We ran HSE06@PBE on NaRb3H4 (Pmmm) (+1% uniaxial strain along [010], other dimensions held) and found that its calculated direct gap Eg,dir is 3.339 eV. We ran WC on chalcopyrite CuAlSe2 (I-42d) and found that its calculated direct gap Eg,dir is 1.019 eV. Experimentally, it has a band gap of 2.67 eV (direct). When FeCoNi2 (Pmm2, orthorhombic) (under biaxial strain of +0.8% in the (010) plane) is calculated with DFT (PBEsol) (remark: doubtful), the energy relative to the unstrained structure is 1.118 meV/atom. We ran MACE-MPA-0 (machine-learned potential) on TlAsGe2N4 (I-4, tetragonal) and found that its volume is 14.3 Å^3/atom.